DFT results

Q: What does rev-vdW-DF2 give for the Ti(CH3)(NH)Cl3 + H → Ti(NH)Cl3 + CH4 reaction with all species adsorbed on N/Ti-terminated TiN(100) (remark: this method missed its lab check)?
A: The barrier height from the separately adsorbed reactants is 0.91 eV.

Q: What does rev-vdW-DF2 give for the reaction Mo(PhEt)2* + O* → Mo(PhEt)* + cyclo[C(CH2CH3)(O)CHCHCHCHCH]* on Mo(110) precovered with 4.6 O per nm² (1.75 nm² cell, PhEt: ethylbenzene) (remark: this method missed its lab check on clean surfaces' barriers; only an estimate, as no saddle converged)?
A: The barrier height from the separately adsorbed reactants is 1.30 eV.

Task: estimate the RPBE//rev-vdW-DF2 result for TiBr4* + SiH3* → TiBr3* + SiH3Br* on C54-TiSi2(111) (Si termination).
Answer: barrier height from the separately adsorbed reactants 0.58 eV

Q: What does r2SCAN+rVV10//rev-vdW-DF2 give for the NH2 + O → NH + OH reaction with all species adsorbed on Ru(10-11) (remark: the same calculation in rev-vdW-DF2 missed its lab check; the barrier may be too low, as DFT didn't follow the whole path)?
A: The barrier height from the separately adsorbed reactants is 0.96 eV.

Task: estimate the r2SCAN+rVV10//rev-vdW-DF2 result for the CHCHCCHCHO + O → CHCHCCHCO + OH reaction with all species adsorbed on Cu(111) (remark: the same calculation in rev-vdW-DF2 missed its lab check).
Answer: barrier height from the separately adsorbed reactants 1.23 eV

Q: What does rev-vdW-DF2 give for Me-amd* + NH3* → HMe-amd* + NH2* on the Ni(111) surface (HMe-amd: N,N'-dimethylacetamidine, Me-amd: N,N'-dimethylacetamidinate) (remark: this method missed its lab check)?
A: The barrier height from the separately adsorbed reactants is 0.81 eV.

Task: estimate the r2SCAN+rVV10//rev-vdW-DF2 result for the CH3C(O)CC(CH2)O + O → CH3C(O)CC(CH)O + OH reaction with all species adsorbed on Ir(211) (remark: the same calculation in rev-vdW-DF2 missed its lab check).
Answer: barrier height from the separately adsorbed reactants 1.65 eV

Q: What does RPBE//rev-vdW-DF2 give for the reaction MoF5* + SiCl3* → MoF4* + SiCl3F* on Si-terminated hexagonal MoSi2(10-11) (remark: the surface itself rearranges; further bonds break past the saddle)?
A: The barrier height from the separately adsorbed reactants is 1.32 eV.

Task: estimate the rev-vdW-DF2 result for the CH3CO + O → CH2CO + OH reaction with all species adsorbed on Co(0001) (remark: this method missed its lab check).
Answer: barrier height from the separately adsorbed reactants 1.19 eV

Task: estimate the RPBE//rev-vdW-DF2 result for the elementary step cyclo[CCCH2CHCCHCHCH2]* + O* -> cyclo[CCCH2CHCCCHCH2]* + OH* on the Rh(211) surface.
Answer: barrier height from the separately adsorbed reactants 1.28 eV

Task: estimate the rev-vdW-DF2 result for the reaction NH* + O* → OH* + N* on Si-terminated ZrSi2(021) (axes c < a < b) (remark: this method missed its lab check).
Answer: barrier height from the separately adsorbed reactants 1.21 eV

Q: What does rev-vdW-DF2 give for the reaction of Ti(N(CH3)2)2Cl2* with AlH3* to give Ti(N(CH3)2)2Cl* and AlH3Cl* on Al-terminated γ-TiAl(110) (remark: this method missed its lab check; further bonds break past the saddle)?
A: The barrier height from the separately adsorbed reactants is 0.91 eV.

Task: estimate the RPBE//rev-vdW-DF2 result for the Langmuir–Hinshelwood reaction between MoO2Cl2* and H* giving MoO2Cl* and HCl* on Mo/N-terminated beta-Mo2N(001) (remark: probably too high; only an estimate, as no saddle converged).
Answer: barrier height from the separately adsorbed reactants 2.24 eV

Q: What does optB88-vdW//rev-vdW-DF2 give for the surface reaction WCl6_ads + Si_ads → WCl5_ads + SiCl_ads on Si-terminated tetragonal WSi2(112) (remark: the same calculation in rev-vdW-DF2 missed its lab check)?
A: The barrier height from the separately adsorbed reactants is 0.70 eV.

Q: What does rev-vdW-DF2 give for the CH3NCH2 + O → CH3NCH + OH reaction with all species adsorbed on W(110) (remark: this method missed its lab check)?
A: The barrier height from the separately adsorbed reactants is 1.55 eV.